{"formula": "transition state of the gas-phase ligand exchange Ni(CH2CHCH2)Cp + AlH(CH3)2 → NiHCp + Al(CH2CHCH2)(CH3)2", "case": "step 1 of the 2-step path with 2S+1 = 1", "xc": "ωB97X-D3(BJ)", "remark": "spin-contaminated", "Ni-C bond length (bond that breaks during the reaction) [Å]": 1.96, "Ni-C MBO (bond broken on reaction)": 1.79, "Al-H bond length (bond that breaks during the reaction) [Å]": 1.62, "Al-H MBO (bond broken on reaction)": 0.79, "Ni–H distance (bond formed in the reaction) [Å]": 2.20, "Mayer bond order of the new Ni–H bond made by the reaction": 0.14}
{"formula": "the gas-phase ligand exchange Ni(CH2CHCH2)2 + Si2H6 → NiH(CH2CHCH2) + CH2CHCH2SiH2SiH3", "xc": "ωB97X-D3(BJ)", "distance between the Ni and C atoms of the reacting bond in the first reactant [Å]": 1.97, "Mayer's bond order for the reacting nickel-carbon bond in the first-listed reactant": 1.75, "q_Hirshfeld(Ni) in the first reactant [e]": 0.10, "internuclear distance of the reacting Si–H bond in the second reactant [Å]": 1.49, "Mayer's bond order for the reacting silicon-hydrogen bond in the second-listed reactant": 0.95, "Hirshfeld partial charge on Si at the reaction site of the second reactant [e]": 0.2}
{"formula": "gaseous NiCp⁺", "case": "triplet, cation of: (cyclopentadienyl)nickel", "xc": "ωB97X-D3(BJ)", "distance from central Ni to ligand C [Å]": 2.140}
{"formula": "transition state of the gas-phase protolysis NiCp2 + HCl → NiCpCl + CpH", "case": "along the triplet reaction coordinate", "xc": "ωB97X-D3(BJ)", "Ni···C separation in the bond undergoing cleavage [Å]": 2.24, "MBO of the breaking Ni–C bond": 0.97, "H···Cl separation in the bond undergoing cleavage [Å]": 1.44, "MBO of the breaking H–Cl bond": 0.63, "length of the developing nickel–chlorine bond [Å]": 2.39, "Ni–Cl Mayer bond order (forming bond)": 0.44}
{"formula": "gas-phase ligand exchange NiCp2 + Al(CH3)3 → Ni(CH3)Cp + Al(CH3)2Cp", "xc": "ωB97X-D3(BJ)", "distance between the Ni and C atoms of the reacting bond in the first reactant [Å]": 2.19, "Mayer's bond order for the reacting nickel-carbon bond in the first-listed reactant": 1.87, "q_Hirshfeld(Ni) in the first reactant [e]": 0.23, "internuclear distance of the reacting Al–C bond in the second reactant [Å]": 1.96, "Mayer's bond order for the reacting aluminum-carbon bond in the second-listed reactant": 1.05, "Hirshfeld charge of the aluminum atom in the second reactant [e]": 0.59}
{"formula": "gaseous Ni(CO)3(thf)⁺", "case": "doublet, cation of: tricarbonyl(tetrahydrofuran)nickel", "xc": "ωB97X-D3(BJ)", "distance from central Ni to ligand C [Å]": 1.962, "distance from central Ni to ligand O [Å]": 1.999, "minimum bond angle θ(C–Ni–C) [degrees]": 100, "∠(C–Ni–C)_max [degrees]": 121, "narrowest C–Ni–O angle [degrees]": 100, "largest ∠C–Ni–O [degrees]": 137}
{"formula": "intermediate in the gas-phase exchange of ligands between Ni(CH2CHCH2)2 and SiH2Cl2 to give Ni(CH2CHCH2)Cl and SiH2ClCH2CHCH2", "case": "singlet, whose only reacting bonds are the old Ni-C and the new Ni-Cl and the new Si-C, off the path", "xc": "ωB97X-D3(BJ)", "Ni-C bond length (bond that breaks during the reaction) [Å]": 2.02, "Ni-C MBO (bond broken on reaction)": 1.17, "Si-Cl bond length (bond that breaks during the reaction) [Å]": 2.58, "Si-Cl MBO (bond broken on reaction)": 0.34, "Ni–Cl distance (bond formed in the reaction) [Å]": 2.23, "Mayer bond order of the new Ni–Cl bond made by the reaction": 0.68}
{"formula": "gas-phase ligand exchange Ni(CH2CHCH2)Cp + Al(CH3)3 → Ni(CH3)Cp + Al(CH2CHCH2)(CH3)2", "xc": "ωB97X-D3(BJ)", "distance between the Ni and C atoms of the reacting bond in the first reactant [Å]": 1.94, "Mayer's bond order for the reacting nickel-carbon bond in the first-listed reactant": 1.96, "q_Hirshfeld(Ni) in the first reactant [e]": 0.10, "internuclear distance of the reacting Al–C bond in the second reactant [Å]": 1.96, "Mayer's bond order for the reacting aluminum-carbon bond in the second-listed reactant": 1.05, "Hirshfeld charge of the aluminum atom in the second reactant [e]": 0.59}
{"formula": "product complex of the gas-phase protolysis Ni(CH2CHCH2)Cp + HI → Ni(CH2CHCH2)I + CpH", "case": "spin singlet", "xc": "ωB97X-D3(BJ)", "Ni-C bond length (bond that breaks during the reaction) [Å]": 2.17, "Ni-C MBO (bond broken on reaction)": 0.82, "H-I bond length (bond that breaks during the reaction) [Å]": 5.24, "H-I MBO (bond broken on reaction)": 0.00, "Ni–I distance (bond formed in the reaction) [Å]": 2.48, "Mayer bond order of the new Ni–I bond made by the reaction": 0.84}
{"formula": "gaseous Ni(CO)3(SMe2)", "xc": "PBE0-D3(BJ)", "d(Ni-C), centre to ligand [Å]": 1.782, "d(Ni-S), centre to ligand [Å]": 2.280, "IAO atomic charge at the Ni center [e]": 0.58, "Q_Bader of the central Ni [e]": 0.44}
{"formula": "gaseous Ni(CO)2(PH3)⁻", "case": "doublet, anion of: dicarbonyl(phosphine)nickel", "xc": "ωB97X-D3(BJ)", "distance from central Ni to ligand C [Å]": 1.758, "interatomic distance d(Ni-P) [Å]": 2.116, "C–Ni–C valence angle [degrees]": 130, "narrowest C–Ni–P angle [degrees]": 114, "largest ∠C–Ni–P [degrees]": 116}